DFT results

Au2SnS3 (Cmc21, no. 36)
functional: r2SCAN+rVV10 and r2SCAN
wavenumber of the most intense Raman band: 270 cm⁻¹
strongest Raman peak area as % of total spectral area: 39
Raman efficiency (strongest line): 4100 ×10⁻⁹ per cm per sr
summed Raman efficiency ΣS_i (all peaks): 11000 ×10⁻⁹ per cm per sr
orientationally averaged clamped-ion permittivity: 6.61